At the HSE06 on r²SCAN geometries level, an O atom (bonded to 1 In and 2 Ga; 3.05 Å from the defect) at interstitial H (charge -1; as a hydroxyl; nearest metals In at 2.6 Å, In at 2.7 Å, Ga at 2.8 Å, In at 2.8 Å and In at 3.0 Å) in InGaZnO4 quenched into the amorphous state at 270 K ps⁻¹ (remark: such values missed their lab check; a learned potential made the glass; metals trap two of the electrons, and in HSE06 such forms are almost never as stable as charge +1; includes a lasting rearrangement of the glass) shows a quadrupole coupling C_Q of ¹⁷O of 5.41 MHz.